formula  space group  system  functional  remark  result
L12 FePd3  Pm-3m  Rh on the Fe site, substituted fraction x = 1/8  DFT-PBEsol  doubtful  net spin moment of the cell 31.38 μB
Ca3WN3  P63/m  O on the N site, substituted fraction x = 1/12  hybrid DFT (HSE06)  -  density of states within about 0.4 eV of the Fermi level 0.306 states/eV per atom
Nb3Se4  P63/m  Li on the Nb site, substituted fraction x = 1/12  PET-OMat-S (machine-learned potential)  -  substitution energy 0.15 eV
Hf3ZrN  Pm-3m  -  DFT-PBEsol  -  Poisson's ratio (Hill average) 0.269; longitudinal speed of sound in a polycrystal 4.727 km/s; transverse speed of sound in a polycrystal 2.656 km/s; elastic Debye temperature 336.8 K